Calculated properties

At the rev-vdW-DF2 level, the band of the antisymmetric Si-N stretch of NH bonded to two Si (one mode per cell) at the reacting site after the step N-H* + Si(nPr)(OMe)3 → N-Si(nPr)(OMe)2* + MeOH on β-Si₃N₄(0001) with 6.0 NH₂/nm² and 6.0 NH/nm² (1.5 nm² cell) (remark: the product may have lower forms) shows a mean length of the stretching bonds of 1.726 Å.

At the r2SCAN+rVV10 level, the band of the Si-O stretch of OH bonded to Si (mixed with the motion of the slab's own bonds; 3 modes per cell) at the reacting site after the step O-H* + HfBr4 → O-HfBr3* + HBr on α-cristobalite SiO₂(101) surface with 4.9 single silanol groups per nm² (1.6 nm² cell) (remark: the product may have lower forms) shows a mean length of the stretching bonds of 1.622 Å, a Cartesian force constant between the bond's two atoms (along the bond) of 27.5 eV/Å² and a share of the named motion in the band of 72 %.

At the rev-vdW-DF2 level, the band of the O-H stretch of OH bonded to Ga and In (one mode per cell) at the reacting site after the step O-SiH2(NEt2)* + H2O → O-SiH2(OH)* + HNEt2 (earlier: SiH2(NEt2)2 binds at O-H and loses NEt2 as HNEt2) on a-InGaZnO₄ with 6.9 surface OH sites per nm² (1.2 nm² cell) (remark: one small patch, and a learned potential made the glass; the product may have lower forms) shows a mean length of the stretching bonds of 0.973 Å.

According to r2SCAN+rVV10, the band of the symmetric Si-C stretch of CH3 bonded to Si (one mode per cell) at the reacting site after the step SiMe3(NMe2) → SiMe3* + NMe2* on bare (110) facet of InP (1.5 nm² cell) (remark: the product may have lower forms) has a mean length of the stretching bonds of 1.868 Å and a Cartesian force constant between the bond's two atoms (along the bond) of 14.3 eV/Å².

According to rev-vdW-DF2, the band of the antisymmetric C-H stretch of CH3 bonded to Si (6 modes per cell) at the reacting site before the step SiMe3* → SiMe2* + Me* (earlier: SiMe3(NMe2) dissociates at its bond to NMe2) on bare Al(111) (1.1 nm² cell) has a mean length of the stretching bonds of 1.104 Å.

According to r2SCAN+rVV10, the band of the Si-H stretch of SiH bonded to three Si (2 modes per cell) beside the reacting site before the step B2H6(g) → BH3* + BH3(g) (at two neighbouring top atoms (bare Si and bare Si)) on otherwise H-covered Si(111) (1.2 nm² cell) has a mean length of the stretching bonds of 1.495 Å and a Cartesian force constant between the bond's two atoms (along the bond) of 15.9 eV/Å².

At the PBEsol level, the band of the symmetric Sn-F stretch of F bonded to two Sn (6 modes per cell) on fluorinated rutile SnO2(110), with 4.7 terminal F and 4.7 bridging F per nm² (1.3 nm² cell) shows a mean length of the stretching bonds of 2.095 Å.

According to r2SCAN+rVV10, the band of the Au-Si stretch of Si bonded to Au and three C (mixed with the skeletal bend at Si bonded to Au and three C; one mode per cell) at the reacting site after the step SiMe3(NMe2) → SiMe3* + NMe2* on adsorbate-free Au(111) (1.2 nm² cell) (remark: the real surface's full reconstruction is left out; the product may have lower forms) has a mean length of the stretching bonds of 2.401 Å, a Cartesian force constant between the bond's two atoms (along the bond) of 6.0 eV/Å² and a share of the named motion in the band of 50 %.

According to r2SCAN+rVV10, the band of the antisymmetric Mo-O stretch of O bonded to two Al and Mo (mixed with the skeletal bend at Al bonded to six O; 2 modes per cell) at the reacting site after the step O-H* + (O)2MoF4* → (O)3MoF3* + HF (earlier: MoF6 binds at O-H and loses F as HF, then the grafted group loses F as HF to another O-H) on hydroxylated α-Al₂O₃(0001) surface with 15.3 bridging OH groups per nm² (1.4 nm² cell) (remark: the product may have lower forms) has a mean length of the stretching bonds of 1.837 Å and a Cartesian force constant between the bond's two atoms (along the bond) of 19.5 eV/Å².

At the PBEsol level, the band of the symmetric Si-C stretch of CH3 bonded to Si and W (one mode per cell) at the reacting site after the step SiMe3(NMe2) → SiMe3* + NMe2* on adsorbate-free W(110) (1.1 nm² cell) (remark: the product may have lower forms) shows a mean length of the stretching bonds of 1.918 Å.

At the r2SCAN+rVV10 level, the band of the Si-O stretch of OH bonded to Si (mixed with the bend of OH bonded to Si; motion of the slab's own bonds; the higher in wavenumber of 2 such; 2 modes per cell) at the reacting site before the step O-H* + SiMe3(NMe2) → O-SiMe3* + HNMe2 on Si₀.₅Ge₀.₅(100) with OH at each dimer's Si site and H at its Ge site, arranged on alternate sides of the dimer row (1.2 nm² cell) (remark: one random arrangement of the alloy) shows a mean length of the stretching bonds of 1.660 Å, a Cartesian force constant between the bond's two atoms (along the bond) of 24.4 eV/Å² and a share of the named motion in the band of 45 %.

According to PBEsol, the band of the Mo-O stretch of O bonded to Ga and Mo (mixed with the Ga-O stretch of O bonded to Ga and Mo; one mode per cell) at the reacting site after the step O-H* + MoO2Cl2 → O-MoO2Cl* + HCl on GaAs(110) passivated with one OH group on every outermost Ga and one H atom on every outermost As (1.4 nm² cell) (remark: the product may have lower forms) has a mean length of the stretching bonds of 1.797 Å.